Calculated properties

## AlMg6Zn (C2/m), Sn_{Zn}, 1 out of 4
HSE06 hybrid DFT results
average DOS within approximately ±0.4 eV of the Fermi level: 0.325 states/eV per atom

## Co5Fe7Ni2 (P4/mmm), Pt_{Fe} (site 4 of 4), 7.14% Pt doping
DFT (PBEsol) results
average DOS within approximately ±0.4 eV of the Fermi level: 0.955 states/eV per atom
spin polarisation in the vicinity of the Fermi level: -66.30 %
M_tot per cell: 56.25 μB
maximum atom-resolved spin moment: 3.042 μB

## Al2Co2Ti (I4/mmm)
LDA (VWN) results
average DOS within approximately ±0.4 eV of the Fermi level: 1.041 states/eV per atom
spin polarisation in the vicinity of the Fermi level: -31.15 %
maximum atom-resolved spin moment: 1.288 μB

## Pd4Zn5Zr (P4/mmm)
r2SCAN+SOC results
average DOS within approximately ±0.4 eV of the Fermi level: 0.407 states/eV per atom

## 1T-TaS2 (P-3m1)
r2SCAN meta-GGA results
average DOS within approximately ±0.4 eV of the Fermi level: 0.455 states/eV per atom

## Ba2Mg4SbSn3 (P-4m2), Bi_{Sb}, 1 out of 4
DFT (PBEsol) results
remark: doubtful
average DOS within approximately ±0.4 eV of the Fermi level: 0.232 states/eV per atom

## Pd2Si (P31m), In_{Pd} (11-fold site), 1 out of 18
HSE06 hybrid DFT results
average DOS within approximately ±0.4 eV of the Fermi level: 0.163 states/eV per atom

## CoNi2PdTe6 (R3), Cu_{Ni} (next to 1 Pd and 6 Te), 1 out of 6
HSE06 hybrid DFT results
average DOS within approximately ±0.4 eV of the Fermi level: 0.419 states/eV per atom

## Ag8Mn (I4/mmm)
DFT (PBEsol) results
average DOS within approximately ±0.4 eV of the Fermi level: 0.408 states/eV per atom
spin polarisation in the vicinity of the Fermi level: -34.49 %
maximum atom-resolved spin moment: 4.003 μB

## Ag3Al4AuSr2 (C222), In_{Al} (site 2 of 3), 1 out of 12
HISS results
average DOS within approximately ±0.4 eV of the Fermi level: 0.375 states/eV per atom

## Al6SrZn2 (P4/mmm), V_{Sr} (q = 0), periodic cell with 36 atoms
rev-vdW-DF2 results
average DOS within approximately ±0.4 eV of the Fermi level: 0.412 states/eV per atom

## epsilon-NTa (P-62m), Bi_{Ta} (6-fold site), 1 out of 18
HSE06 hybrid DFT results
average DOS within approximately ±0.4 eV of the Fermi level: 0.111 states/eV per atom

## MoN (P63/mmc)
MS2 results
average DOS within approximately ±0.4 eV of the Fermi level: 0.391 states/eV per atom

## B8Ru6Ta7 (P6/m)
DFT-LDA results
average DOS within approximately ±0.4 eV of the Fermi level: 0.388 states/eV per atom

## Al3NbRu6Ti2 (P-3m1), Al_{Ru} (q = 0) (next to 4 Al, 1 Nb and 3 Ti), periodic cell with 36 atoms
r2SCAN meta-GGA results
average DOS within approximately ±0.4 eV of the Fermi level: 0.447 states/eV per atom

## Mo7Ni (Im-3m), Pd_{Ni}, 1 out of 4
r2SCAN meta-GGA results
average DOS within approximately ±0.4 eV of the Fermi level: 0.841 states/eV per atom